Computed values

When the (11-20) facet of delafossite CuYO<sub>2</sub> (R-3m, #166) (7.0 Å thin film) is calculated with DFT (PBEsol), the mean distance to the nearest neighbour is 1.887 Å, the distance between the film's outermost nuclei is 5.129 Å and the shortest distance between two atoms is 1.791 Å. We ran DFT (PBEsol) on the (100) facet of TiPtSi<sub>2</sub> (Pmn2<sub>1</sub>, #31) (4.0 Å thin film) and found that its mean distance to the nearest neighbour is 2.447 Å, its distance between the film's outermost nuclei is 2.274 Å and its shortest distance between two atoms is 2.411 Å.